First-principles data

SrHg$_{2}$In$_{2}$ intermetallic (space group I4/mmm, #139) / PBEsol / formation energy from the elements -0.41 eV atom⁻¹
Sc$_{3}$VRu$_{4}$ intermetallic (space group P4/mmm, #123) / LAK / formation energy from the elements -0.59 eV atom⁻¹
Ga2Al2As3P (space group Fmm2) / PBEsol / formation energy from the elements -0.40 eV atom⁻¹
Al$_{2}$In$_{2}$NSb$_{3}$ (space group P$\bar{4}$m2, #115) / PET-OMAD-S (machine-learned potential) / isotropic shear modulus μ (Hill approximation) 25.61 GPa / Young's modulus (Voigt–Reuss–Hill average) 67.25 GPa / C$_{11}$ 97.44 GPa / C$_{12}$ 35.39 GPa / C$_{13}$ 47.35 GPa / C$_{33}$ 84.57 GPa